DFT results

Formula	Case	Theory	Remark	Δ(2γ_int) per solute atom in the Rice-Wang model, solute in the as-cleaved position (negative = embrittling) [eV]
N segregated at the Σ5 (210)[001] symmetric tilt grain boundary in bcc Mo	1 solute atom per 0.89 nm²	DFT-PBEsol	only its sign in r2SCAN was checked against measurements	-0.39